Simulation summary

With r2SCAN+rVV10, we obtain for a surface Ru atom (bonded to 6 Al and 4 Ru, and to 3 C of the adsorbate; 0.2 Å above the adsorbate-free surface's top heavy atom) beside reacted MgCp2 (split into C5H5Mg (on Al and Ru) and C5H5 (on Ru)) on clean RuAl(110) (coverage 1.00 per nm²) (remark: other products may be lower) a distance from Ru to its nearest bonded Al neighbour of 2.58 Å, a longest Ru–Al bond length of 2.70 Å, a shortest Ru–Ru bond of 2.96 Å, a longest Ru–Ru bond of 3.10 Å, a minimum substrate–adsorbate bond length d(Ru–C) of 2.12 Å and a Ru-C bond length to adsorbate (max) of 2.34 Å.